Simulation summary

1. In3PuCl6 (indium plutonium chloride) (P21/c): r²SCAN+U number of electrons in occupied 5s states per In atom 1.9, DOS-weighted average of E − E_VBM over occupied In 5s states -2.24 eV, number of electrons in occupied 5p states per In atom 0.7, number of electrons in occupied 6d states per Pu atom 1.8, number of electrons in occupied 5f states per Pu atom 5.2, DOS-weighted average of E − E_VBM over occupied Pu 5f states -0.64 eV
2. Ti4GaGe7 (titanium gallium germanide) (I-4m2): r2SCAN product of resistivity and electron mean free path along the least favourable axis 87.0 ×10⁻¹⁶ Ω m²
3. Sc6NiP2 (scandium nickel phosphide) (P-62m): r2SCAN product of resistivity and electron mean free path along the least favourable axis 56.2 ×10⁻¹⁶ Ω m², spin polarization P of the electric current 45 %
4. intermetallic YScCu4 (Immm): r2SCAN plasma energy 5.01 eV, RMS Fermi velocity 5.40 ×10⁵ m/s, ρ0λ product 11.4 ×10⁻¹⁶ Ω m², minimum unscreened plasma frequency 3.99 eV, highest plasma frequency ωp in any direction 5.72 eV, ρλ product along the best axis 9.27 ×10⁻¹⁶ Ω m²
5. C8H15ClFNO4 (P-1): r²SCAN+rVV10 shifted to the HSE06 gap refractive index at 589 nm in a direction 22° from the b axis 1.55, n(589 nm) at 11° from c 1.57, n (λ = 589 nm, E at 16° to a) 1.63
6. C28H26Cu2N6S4 (P-1): r²SCAN+rVV10 average partial charge on nitrogen by Bader partitioning -1.39 e, average partial charge on hydrogen by Bader partitioning 0.07 e, average partial charge on copper by Bader partitioning 0.73 e, average partial charge on carbon by Bader partitioning 0.16 e, average partial charge on sulfur by Bader partitioning 0.12 e
7. intermetallic V3Mn2Co (P4/mmm): r2SCAN saturation magnetization 0.25 T, spin polarisation at the Fermi level 36 %
8. intermetallic Sc2MnNi3 (P63/mmc): r2SCAN logarithmic volume derivative of the magnetic moment 0.90, incompressibility K 129 GPa
9. Sr2Pt4Ge3Bi (P-4m2): r2SCAN plasma energy 4.58 eV, RMS Fermi velocity 6.20 ×10⁵ m/s, ρ0λ product 15.3 ×10⁻¹⁶ Ω m², minimum unscreened plasma frequency 2.88 eV, highest plasma frequency ωp in any direction 5.23 eV, ρλ product along the best axis 11.5 ×10⁻¹⁶ Ω m²
10. CsRu(PO4)2 (P-3): r²SCAN + spin-orbit coupling MCA constant 0.72 MJ/m³, E_MAE 0.84 meV per magnetic atom
11. MgInVO4 (magnesium indium vanadium oxide) (P4122): r²SCAN+U number of electrons in occupied 5s states per In atom 0.6, DOS-weighted average of E − E_VBM over occupied In 5s states -6.43 eV, number of electrons in occupied 5p states per In atom 0.8, DOS-weighted average of E − E_VBM over occupied In 5p states -4.88 eV, number of electrons in occupied 3d states per V atom 3.1, DOS-weighted average of E − E_VBM over occupied V 3d states -2.12 eV
12. UBrCl2 (Cmcm): r²SCAN+rVV10 average partial charge on uranium by Bader partitioning 2.10 e, average partial charge on bromine by Bader partitioning -0.66 e, average partial charge on chlorine by Bader partitioning -0.72 e
13. CaSbO2Br (P21/m), 121Sb Mössbauer spectrum: r2SCAN Sb IS vs. InSb -4.39 mm/s, Sb quadrupole coupling constant 15.45 mm/s, antimony electric field gradient (Vzz) -35.2 ×10²¹ V/m², Sb quadrupolar asymmetry parameter ηQ 0.50
14. AgMgAsO4 (I-4): r2SCAN pressure derivative of the band gap -26.5 meV/GPa, calculated change in band gap per unit volumetric strain 1.73 eV, calculated hydrostatic deformation potential of the lowest direct gap (dE/d ln V) 0.90 eV, incompressibility K 65.2 GPa
15. FeSnRuO6 (P42nm): r²SCAN+U K0 211 GPa
16. Sr3Ce3NpN8 (R-3m): r2SCAN cell volume per atom 17.7 Å3/atom